DFT results

When the band of the symmetric Si-H stretch of SiH3 bonded to Ge (one mode per cell) at the reacting site after the step SiH4(g) → SiH3* + H* (at the two atoms of one dimer (bare Si and bare Ge)) on otherwise H-covered Si(001)-2×1 (2.4 nm² cell) is calculated with GGA-PBEsol (remark: not checked against measurements; the product may have lower forms), the infrared intensity per cell for polarization perpendicular to the surface is 20 km/mol.